DFT results

r²SCAN on HSE06 geometries gives Be on Si's site in 3C-SiC (space group F-43m) (3C polytype, charge -1, spin 1/2, about C3v symmetry) a net spin on all the Be atoms of 0.05 electrons, a net spin on all the C atoms of 0.91 electrons and a net spin on all the Si atoms of 0.04 electrons.